First-principles data

- 4H-carborundum, zinc replacing silicon, 4H phase, 1×10²⁰ cm⁻³ defects on Si h sites, charge state -1, 1 unpaired spin each, without free-carrier scattering, orientationally averaged: PBEsol (partly with r2SCAN force constants) + T-matrix and Boltzmann transport (remark: the same calculation in r2SCAN missed its lab check on dopants that give free carriers; the defect's scattering is probably a little low; leaves out scattering by the defect's spin or reorientation; rough, as its electronic state depends on the k-points; sensitive to a small gap between the defect's levels) phonon thermal conductivity at 300 K with mean free paths limited to 20 nm by boundary scattering 23.5 W/m·K, phonon thermal conductivity at 300 K with mean free paths limited to 100 nm by boundary scattering 47.2 W/m·K, phonon thermal conductivity at 300 K with mean free paths limited to 1000 nm by boundary scattering 80.5 W/m·K